Calculated properties

r2SCAN predicts that Ta3Ru2P2 (I4/mmm) (no spin) has a V/N of 15.2 A^3/atom.